First-principles data

## Sc₂O₂S in P6₃/mmc, #194, substitutional Zr on the Sc site, at the defect's most favorable μ limit
r2SCAN with HSE06 band edges results
remark: further charges may be stable
formation energy for E_F in the middle of the band gap: -0.59 eV

## AgSO₃F in P2₁, #4, O-on-F antisite, Wyck. 2a, frac. coords. 0.26 0.12 0.53, most defect-favoring growth limit
r2SCAN with HSE06 band edges results
remark: further charges may be stable
formation energy for E_F in the middle of the band gap: -0.24 eV

## NaKTe in Pnma, #62, K-on-Na antisite, at the defect's most favorable μ limit
r2SCAN+rVV10 with HSE06 band edges results
formation energy for E_F in the middle of the band gap: 0.23 eV

## clinopyroxene MgGeO3 in C2/c, interstitial O, in the growth that favours it most
r2SCAN with HSE06 band edges results
remark: further charges may be stable
formation energy for E_F in the middle of the band gap: 3.65 eV

## double perovskite TaYSr₂O₆, substitutional Pr on the Y site, at the defect's most favorable μ limit
r2SCAN with HSE06 band edges results
remark: further charges may be stable
formation energy for E_F in the middle of the band gap: 0.19 eV

## Ga₃ZnON₃ in P1, #1, substitutional S on the N site, 1a site (0.15, 0.33, 0.44), in equilibrium with the host's decomposition products
r2SCAN with HSE06 band edges results
remark: further charges may be stable
formation energy for E_F in the middle of the band gap: 1.19 eV

## Zn2SeS in P-4m2, interstitial S, in the growth that favours it most
r2SCAN with HSE06 band edges results
formation energy for E_F in the middle of the band gap: 2.18 eV

## V₃AlO₉ in C2/c, #15, substitutional F on the O site, 8f (0.17, 0.04, 0.85), growth conditions giving the lowest defect formation energy
r2SCAN with HSE06 band edges results
remark: further charges may be stable
formation energy for E_F in the middle of the band gap: 0.18 eV